First-principles data

| formula | case | functional | remark | stable defect charge at EF = EV of 1L-MoS2 [e] | most stable charge state for EF at the CBM of single-layer MoS2 [e] |
|---|---|---|---|---|---|
| O vacancy near the a-Al2O3/monolayer-MoS2 interface | 2.6 Å into the amorphous Al2O3 from interface 2, at a site bonded to 3 Al | HSE06+D3(BJ) | one site in one model; shallow levels aren't counted; a nearby site is lower; a lower state of another sort isn't counted; a lower structure may be missing | 2 | 0.00 |